DFT results

Ag2ZnSiO4 (No. 7), (100)-oriented surface by r2SCAN+rVV10 (remark: may be polar) -> surface energy 1.03 J/m2
YZrN2 (No. 166), (10-14)-oriented surface by r2SCAN -> surface energy 1.35 J/m2
SrCdBiH (No. 129), (103)-oriented surface by r2SCAN+rVV10 (remark: may be polar) -> surface energy 0.67 J/m2
Hf2Zn3 (No. 139), (001)-oriented surface by r2SCAN -> surface energy 1.25 J/m2
MgPt7 (No. 225), (331)-oriented surface by r2SCAN -> surface energy 1.89 J/m2
Ag2MgGeTe4 (No. 82), (101)-oriented surface by r2SCAN -> surface energy 0.30 J/m2
Os3Si7 (No. 229), (110)-oriented surface by r2SCAN -> surface energy 1.61 J/m2
Ta2C (No. 162), (10-11)-oriented surface by r2SCAN -> surface energy 3.18 J/m2
Zr4TiSiSb2 (I4/mcm), (210) surface by r2SCAN -> surface energy 1.66 J/m2
Li3Ho5S8 (No. 166), (01-12)-oriented surface by r2SCAN -> surface energy 0.60 J/m2
Sr2ZrO4 (No. 138), (111)-oriented surface by r2SCAN -> surface energy 1.10 J/m2
Ag2GeO3 (Cmc21), (401) surface by r2SCAN (remark: perhaps lowered by a distortion) -> surface energy 0.70 J/m2
Tl3S2 (No. 6), (010)-oriented surface by r2SCAN+rVV10 -> surface energy 0.47 J/m2
Y5Au2Si2 (No. 64), (401)-oriented surface by r2SCAN -> surface energy 1.24 J/m2
ordered Mg0.5Hg0.25Cd0.25S (No. 121), (001)-oriented surface by r2SCAN+rVV10 -> surface energy 0.84 J/m2
GeP2Se6 (No. 146), (2-1-16)-oriented surface by r2SCAN+rVV10 -> surface energy 0.29 J/m2
BiCuTe2 (No. 156), (01-12)-oriented surface by r2SCAN -> surface energy 0.24 J/m2
NdNiSi2 (Cmcm), (110) surface, no spin by r2SCAN -> surface energy 1.47 J/m2
Ca2AlTaO6 (No. 14), (001)-oriented surface by r2SCAN -> surface energy 1.47 J/m2
CrIr3 (P-6m2), (0001) surface by r2SCAN -> surface energy 2.00 J/m2
Mn3Co4Ge (No. 139), (116)-oriented surface by r2SCAN -> surface energy 2.23 J/m2
Rh6Sn3B2Bi2 (P-62m), (0001) surface by r2SCAN (remark: perhaps lowered by a distortion) -> surface energy 0.54 J/m2
Th3OsTe2 (No. 12), (10-1)-oriented surface by r2SCAN -> surface energy 0.80 J/m2
HfTaC2 (No. 166), (10-14)-oriented surface by r2SCAN -> surface energy 1.75 J/m2
Ta6Mo (No. 12), (401)-oriented surface by r2SCAN -> surface energy 2.69 J/m2
PtTe5 (No. 164), (0001)-oriented surface by r2SCAN -> surface energy 0.06 J/m2
Fe5B2 (C2/c), (40-1) surface by r2SCAN -> surface energy 2.80 J/m2
ScInO3 (No. 148), (10-17)-oriented surface by r2SCAN -> surface energy 1.47 J/m2
SrRu4Sb12 (No. 204), (110)-oriented surface by r2SCAN -> surface energy 0.98 J/m2
BiOS (No. 64), (111)-oriented surface by r2SCAN+rVV10 -> surface energy 0.55 J/m2
In7AlP8 (F-43m), (331) surface by r2SCAN+rVV10 (remark: may be polar) -> surface energy 1.06 J/m2
Bi6ZrO12 (No. 148), (0001)-oriented surface by r2SCAN (remark: perhaps lowered by a distortion) -> surface energy 0.43 J/m2